DFT results

| Crystal | Case | Method | Remark | Result |
|---|---|---|---|---|
| orthorhombic GeSe | point defect Au$_\text{Ge}$ | HSE06 | a further charge may be stable | highest stable charge q 0.00 e |
| shorted MIM structure with iridium-terminated IrAl(001) plates and a (001)-oriented P4mm PbZr$_{0.5}$Ti$_{0.5}$O$_3$ insulator | 16 cation planes thick, ending in (Zr,Ti)O2 below and PbO above, ordered alloy, CsCl-type IrAl strained to fit the film, abrupt single-domain model, polarized away from the top interface | PBEsol on r2SCAN+rVV10 geometries | the same calculation in HSE06 missed its lab check; the electrode is strained by up to 5.7%; carriers spilled into the film in r2SCAN+rVV10, so barriers and fields reflect a pinned band edge, not the interface | φ$_{Bn}$ at the interface where P points from the electrode into the film 1.14 eV; n-type SBH (polarization into the interface) -0.25 eV; hole Schottky barrier height with polarization pointing away from the interface 1.28 eV; hole SBH at the interface on the head side of the polarization vector 2.66 eV |